Computed values

Task: estimate the r2SCAN+U result for Fe5CaSr4O15 [#83].
Answer: magnetic moment 0.80 Bohr magnetons per atom